DFT results

We ran DFT (PBE) on Ti2Ga (space group P63/mmc) and found that its net magnetization is 0.00 μB per atom.